Simulation summary

Q: What does r2SCAN+rVV10 give for a surface Ga atom (bonded to 3 O, and to N of the adsorbate; 1.2 Å below the adsorbate-free surface's top heavy atom) beside the adsorbed product of the step O-Zr(NEtMe)3* + H2O → O-Zr(NEtMe)2(OH)* + HNEtMe (earlier: Zr(NEtMe)4 binds at O-H and loses NEtMe as HNEtMe) on amorphous InGaZnO4 with 6.9 OH groups/nm² (adsorbed at a surface density of 0.86 × 10¹⁴ per cm²) (remark: one small patch, and a learned potential made the glass; the surface is metastable, as it has a lower form; the product may have lower forms)?
A: The min. Ga-O bond distance is 1.82 Å, the longest Ga–O bond length is 1.87 Å and the interatomic distance of the Ga-N bond (substrate to adsorbate) is 1.95 Å.